Task: estimate the r2SCAN+rVV10 result for a slab model of the orthorhombic Pca21 HfO$_{2}$ (001) surface (free-standing, 6 cation layers) (26 Å² surface cell with NH occupying 1 of the O sites on each side, polar along [001], faces identified by polarization as cut) (remark: not checked against measurements; the film left that phase as it relaxed, and what it became depends on the search; rough, as the bare film leaves this phase).
Answer: formation energy per NH replacing one O of the pristine slab, using NH$_{3}$ and producing H$_{2}$O (negative if favorable) 1.099 eV

Q: What does r2SCAN+rVV10 give for a free-standing (112) slab of tetragonal (P42/nmc) Hf$_{0.5}$Zr$_{0.5}$O$_{2}$ with 8 cation layers (indices in the a, b, c = 3.6, 3.6, 5.2 Å setting, Hf/Zr alternating plane by plane, after adsorption of 4 H$_{2}$O per side per 37 Å² cell) (remark: this method missed its lab check; it may have no barrier to the lower form; rough, as the bare film leaves this phase; only metastable)?
A: The ΔE per adsorbed H$_{2}$O with respect to the clean film (negative when adsorption is favored) is -1.376 eV.

Task: estimate the HSE06 on r2SCAN+rVV10 geometries result for a slab model of the orthorhombic Pca21 ZrO$_{2}$ (011) surface (free-standing, 8 cation layers) (polar axis [001], adsorbed species: OH⁻ (positive face) and H⁺ (negative face), 2 each per 38 Å²) (remark: not checked against measurements; includes the effect of the field from its faces' net charge; rough, as the bare film leaves this phase).
Answer: E(products) − E(reactants) per pair of charges put on the faces when the bare slab takes up H$_{2}$O -0.397 eV